Simulation summary

Calculations on orthorhombic Bi2TiO5 (Cmc21, #36) with G0W0@r2SCAN yield a hole Fermi-surface complexity factor from one-shot GW of 1.2, a G0W0 hole effective mass along the lightest direction of 0.76 mₑ, a maximum directional hole effective mass (G₀W₀) of 5.42 mₑ, an assured G₀W₀ valence-band complexity factor of 1.2 and an assured m*_DOS,h (G₀W₀) of 1.62 mₑ.

Calculations on orthorhombic KVO3 (Pbcm, #57) with G0W0@r2SCAN yield a hole Fermi-surface complexity factor from one-shot GW of 2.0, a G0W0 hole effective mass along the lightest direction of 2.45 mₑ, a maximum directional hole effective mass (G₀W₀) of 9.27 mₑ, an assured G₀W₀ valence-band complexity factor of 1.0 and an assured m*_DOS,h (G₀W₀) of 4.50 mₑ.